Calculated properties

At the vdW-DF3-opt2 level, the (100) surface of GaAl2PAs2 (Immm) (5.4 Å film) (remark: doubtful: it includes the strain energy of another functional's geometry) shows a surface energy of 1.01 J m⁻².